At the r²SCAN ΔSCF level, Sc substituting for Ga (Sc_Ga) in GaAs (charge 0, atom: As with 3 Ga at 2.44 Å and 1 Sc at 2.60 Å, 2.6 Å from the defect) (remark: such values missed their lab check; one k-point can split like atoms by about 0.3 eV) shows a ΔBE(As 3d) vs. defect-free bulk of -0.33 eV, an initial-state term of ΔE_B(As 3d) (defective minus perfect crystal) of -0.41 eV and a final-state contribution to the As 3d core-level shift relative to the perfect crystal of 0.08 eV.
At the rev-vdW-DF2 level, the reaction Ir(C2H4)2(acac)* → Ir(C2H4)(acac)* + C2H4* on Ir(111) precovered with 15.5 Zn per nm² (1.61 nm² cell, acac: acetylacetonate) (remark: this method missed its lab check on clean surfaces' barriers) shows an activation energy from the adsorbed reactant of 0.87 eV and a transition-state energy referenced to the vapour-phase reactant of 0.04 eV.
According to harmonic transition-state theory on r²SCAN+rVV10//rev-vdW-DF2, the reaction SiH3N(CH3)2* → N(CH3)2* + SiH3* on Co/Si-terminated CoSi(100) precovered with 1.9 (EtCp) per nm² (1.56 nm² cell) (remark: the same calculation in rev-vdW-DF2 missed its lab check on clean surfaces' barriers; an adsorbed state may be short-lived; it may split as it lands; the energy of spin polarization is rev-vdW-DF2's; only an estimate, as no saddle converged; the slab's lower magnetic state isn't used; may be too fast, as any rise to the separated fragments isn't counted) has a log10 of the forward rate constant in s⁻¹ at 200 °C of 3.3, a log10 of the forward rate constant in s⁻¹ at 300 °C of 5.1 and a log10 of the forward rate constant in s⁻¹ at 400 °C of 6.3.
At the r²SCAN molecular dynamics level, one impact of a neutral 35 eV Ar atom on clean TiN(100) surface (incident along the normal, on a line that passes 1.08 Å from N at the top and 1.12 Å from Ti 0.2 Å below the top, slab at 0 K, depths below the host's highest atom, negative above it) (remark: one trajectory, not a mean) shows an instantaneous penetration depth of the projectile at 30.2 fs of -0.62 Å, an instantaneous penetration depth of the projectile at 50.6 fs of -0.30 Å, an instantaneous penetration depth of the projectile at 104.2 fs of -1.29 Å, an instantaneous penetration depth of the projectile at 135.1 fs of -2.57 Å, an instantaneous penetration depth of the projectile at 149.7 fs of -3.22 Å and an instantaneous penetration depth of the projectile at 178.3 fs of -4.52 Å.
According to ωB97M-V//ωB97X-D3(BJ), the gas-phase dissociation Zn(OH)(dmap)⁺ (rearranged) → Zn(OH) + dmap⁺ (rearranged) (dmap: 1-dimethylamino-2-propoxo) (remark: not checked against measurements) has a 0 K dissociation energy of 0.57 eV.
At the LAK on r²SCAN geometries level, an In atom (with a share of the trapped electrons; neighbours O at 2.14, 2.20, 2.21, 2.24 and 2.65 Å; nearest metal In at 2.67 Å; 5.9 Å from the defect) at interstitial H (charge -1; as a hydroxyl; nearest metals Ga at 2.4 Å, Zn at 2.4 Å, In at 2.5 Å, In at 2.8 Å and Ga at 3.3 Å) in amorphous phase of InGaZnO₄ (3 K/ps quench) (remark: such values missed their lab check, which had only other elements; a learned potential made the glass; it may ionize in a larger cell; metals trap two of the electrons, and in HSE06 such forms are almost never as stable as charge +1; includes a lasting rearrangement of the glass; the sign means little, as η is near 1) shows a ¹¹⁵In quadrupole coupling C_Q (eQV_zz/h) of -166 MHz and an asymmetry parameter of the nuclear quadrupole interaction of 0.85.
At the rev-vdW-DF2 with HSE06 band edges level, As substituting for Zn (As_Zn) in Zn₇MgSe₈ (#216) (an ordered alloy, on the 4b site with 4 Se neighbours at a mean 2.47 Å, with the pure elements as reservoirs) (remark: not checked against measurements) shows a formation energy with the Fermi level at midgap of 2.40 eV and a q minimizing the formation energy E_f(q) at E_F = E_g/2 above the VBM of 1 e.
According to r²SCAN+rVV10, the reaction Si-O + H2 → Si-H + H-O of one molecule with one Si-O bond in Hf₂Si₂O₅N₂ (amorphous) (at one 1.63 Å bond picked as typical, with the attacked Si bonded to 1 O and 3 N, and the leaving O to 2 Si at an angle of 132° to the bond, with the molecule beside it, before it reacts) (remark: a learned potential made the glass) has a Bader charge on Si at the site of attack of 3.12 e, a leaving O Bader charge of -1.64 e, an atoms-in-molecules (AIM) net charge of the molecule's attacking hydrogen of 0.07 e and a Bader charge of the transferred hydrogen of -0.08 e.
At the r²SCAN+rVV10 level, a shorted capacitor of tetragonal (P4mm) BaTiO3 (001) on SrO-ended SrRuO3(001) and under Pt(001) (17 cation planes thick, ending in TiO2, cubic perovskite SrRuO3 and fcc Pt strained to fit the film, abrupt single-domain model, polarized away from the top interface, reached by spontaneous reversal from the opposite polarity, planes counted from the interface that the polarization points away from) (remark: not checked against measurements) shows a layer-averaged cation Bader charge (cation layer 7) of 2.29 e, a layer-averaged cation Bader charge (cation layer 8) of 1.56 e, a layer-averaged cation Bader charge (cation layer 9) of 2.29 e, a layer-averaged cation Bader charge (cation layer 10) of 1.56 e, a layer-averaged cation Bader charge (cation layer 11) of 2.29 e and a layer-averaged cation Bader charge (cation layer 12) of 1.56 e.
At the optB88-vdW//rev-vdW-DF2 level, the decomposition of Si₃H₈* to SiH₃SiH₂* + SiH₃* on acac-covered Ni/Si-terminated NiSi(111) at 1.9 acac/nm² (1.54 nm² cell, acac: acetylacetonate) (remark: not checked against measurements; an adsorbed state may be short-lived) shows an energy change of the surface reaction, each species adsorbed on its own of -1.11 eV.
At the r2SCAN meta-GGA level, MoSi₂ (#180) (C40 structure, in shear on (11-21) along [1-100], other stresses relaxed) (remark: treated as a metal, though r2SCAN gives it a small gap) shows a shear modulus G at small strain of 180 GPa.
According to r²SCAN+rVV10, a Si atom (in SiH3; bonded to 3 H, and to Al of the surface) of the adsorbed product of the step SiH3(NiPr2) → SiH3* + NiPr2* on pristine Al(111) (coverage 0.91 per nm²) (remark: the product may have lower forms) has a length of the shortest silicon–hydrogen bond of 1.49 Å, a length of the longest silicon–hydrogen bond of 1.50 Å, a length of the Si-Al bond to the substrate of 2.49 Å and a vertical offset Δz from the highest non-H atom of the pre-adsorption surface of 2.7 Å.
At the r2SCAN meta-GGA level, an In atom (bonded to 5 O at 2.08 to 2.37 Å) in amorphous In-Ga-Zn-O (In:Ga:Zn = 3:2:1) (defect-free, quenched sample 7) (remark: such values missed their lab check, which had only other elements; a learned potential made the glass) shows a ¹¹⁵In quadrupole coupling C_Q (eQV_zz/h) of 275 MHz and an asymmetry parameter of the nuclear quadrupole interaction of 0.82.
At the HSE06 + a hydrogenic model with r²SCAN's band mass level, Er on Ge's site in α-GeSe (Pnma) (remark: this method missed its lab check; 4f levels left out) shows a (1+/0) charge transition level above the VBM of 1.36 eV and a (1+/0) charge transition level below the CBM of 0.01 eV.
According to r²SCAN+rVV10, a Hf atom (bonded to H, 3 N and C, and to 2 Si of the surface) of intact adsorbed HfCp(NMe2)3 on bare (001) surface of C54-TiSi₂ (coverage 0.64 per nm²) (remark: the thin slab distorts; the surface is metastable, as it has a lower form; partly dissociated, with a bond stretched by over 18%; at best metastable, as a reacted form is lower) has a vertical offset Δz from the highest non-H atom of the pre-adsorption surface of 2.4 Å.
At the r2SCAN meta-GGA level, Te at a substitutional site (Te_C) in diamond (C) (charge +1, 1 unpaired electron) shows a distance between Te and its nearest C neighbour of 1.90 Å, a bond-stretching force constant k between Te and its nearest C neighbor of 28.9 eV/Å², a distance from Te to each of its 2nd to 3rd closest C neighbors of 1.90 Å, a k_stretch(Te–C) for the 2nd–3rd closest C atoms to Te of 24.9 eV/Å², a separation between tellurium and its 4th closest neighboring carbon atom of 1.93 Å and a spring constant along the line from tellurium to the 4th closest carbon atom of 26.4 eV/Å².
At the r2SCAN meta-GGA level, an In atom (bonded to 5 O; 2.57 Å from the defect) at interstitial H (charge -1; as H on metal; nearest metals In at 1.8 Å, Zn at 1.9 Å, Ga at 2.3 Å, In at 2.6 Å and In at 3.5 Å) in amorphous In-Ga-Zn-O (In:Ga:Zn = 2:3:1) (remark: not checked against measurements; a learned potential made the glass; usually not the lowest form at this charge; includes a lasting rearrangement of the glass; without the cell's charged background, about 0.2 eV higher per unit of positive charge; with the core hole its sign may differ) shows an initial-state indium 1s core-electron binding energy minus its mean value in the film without defects of 0.23 eV and a defect-induced initial-state shift in the In 1s binding energy of the same atom of 0.17 eV.
According to RPBE//rev-vdW-DF2, Al(CH3)2 adsorbed on Al-terminated γ-TiAl(110) precovered with 8.8 Cl per nm² (1.37 nm² cell) (remark: the same calculation in rev-vdW-DF2 missed its lab check on clean surfaces; the surface itself rearranges; the layer rearranges into a lower form than its reference; the search may have missed a lower arrangement of the layer; may include a further rebuilding of the surface; the layer is metastable) has a formation energy, ΔE_form, using solid Al, CH₄ gas and H₂ gas as references of 1.31 eV.
According to rev-vdW-DF2//r²SCAN+rVV10, SrO-terminated tetragonal SrTiO₃ (001), originally clean, after adsorbing 9.9 HF per square nanometre (1.21 nm² cell) (remark: a rebuilt layer, which a real surface needn't reach) has a change in vacuum level on surface modification, aligned to the potential in the slab interior of 2.34 eV.
According to r2SCAN meta-GGA, migration of the C interstitial in Zr (#194) (remark: this method missed its lab check on diffusivities) has an activation energy for migration in the (001) plane neglecting zero-point energy of 2.27 eV and a (001) in-plane migration barrier with zero-point correction of 2.23 eV.
According to rev-vdW-DF2//r²SCAN+rVV10, O3 adsorbed on β-Si3N4(0001) with 6.0 Cl and 6.0 NH per nm² (coverage 0.67 per nm², reacted: O3Cl (with Cl from the surface, on Si)) (remark: not checked against measurements; other products may be lower) has an E_ads for reactive adsorption from the gas phase (negative if exothermic) of -0.46 eV.
According to r²SCAN on r²SCAN+rVV10 geometries, a freestanding (111)-oriented cubic Fm-3m ZrO₂ thin film with a thickness of 5 cation layers (at +3% biaxial strain, bare, held to its symmetry) (remark: not checked against measurements) has an excess energy of the equally strained parent bulk over the zero-strain bulk monoclinic polymorph (P21/c) of 214.6 meV per cation.
According to B3LYP-D4/C-PCM, the third transition state in the aqueous cleavage of the Hf-O bond of HfF3-OSi(OH)3 (a cluster model of a silicate of Hf) by H2O2 (keeping its O-O bond) (3 further explicit waters, etchant at 1 mol/L, a path on which the metal first binds the new group; at this point: Hf-O breaks) has a d(Hf–O) for the bond to the leaving group of 2.854 Å and a magnitude of the imaginary wavenumber of 88 1/cm.
According to r²SCAN+rVV10 on rev-vdW-DF2 geometries, an ordered monolayer of the aminosilane C16H37NSi (O-H* + R-SiMe2(NMe2) → O-SiMe2R* + HNMe2, R = dodecyl) on hydroxylated monoclinic HfO2(-111), with 2.3 terminal OH and 2.3 bridging OH per nm² (2.29 molecules per nm², 1 per cell) (remark: not checked against measurements) has a grafting energy per molecule from the vapour onto the ungrafted surface (favourable when negative) of -1.92 eV.